DFT results

formula; space group; case; theory; surface energy σ [J m⁻²]
CaMg; R-3m; (11-20) surface, 3.7 Å film; AM05; 0.74
Bh CoPt; P-6m2; (11-20) surface, 9.4 Å film; MEAM (force field); 2.31